DFT-PBEsol gives Fe3Co2Pt in #123 ((001) biaxial strain, ε_∥ = -2.25%, ε_⊥ = 0) a net moment of 1.86 μB/atom.

GLLB-SC gives PbSi5C6 in #156 a theoretical smallest direct gap of 1.257 eV.

DFT-PBEsol gives AuIn4 in #68 a volume of 24.2 Å³/atom.

rigid-ion Morse (force field) predicts that BaSrTi2O6 (BST50) in #225 (biaxially strained by +2.4% in the (001) plane) has an energy relative to the unstrained cell of 9.563 meV/atom and a mean in-plane stress, positive in tension of 4.946 GPa.

DFT (LDA) gives SrNbSbS6 in #149 (-3% [0001] uniaxial strain) a volume of 23.7 Å³/atom.

PET-MAD-S 1.6 (machine-learned potential) gives HgZnS2 in P3m1 (+1.6% uniaxial strain along [0001]) (remark: without LO-TO splitting) a top optical phonon of 317 cm-1.

HSE06@PBE predicts that Zn2As2O7 (zinc pyroarsenate) in #12 has a theoretical smallest direct gap of 4.158 eV.

DFT-PBE predicts that Sr2ScTaO6 in #123 has a theoretical smallest direct gap of 1.466 eV.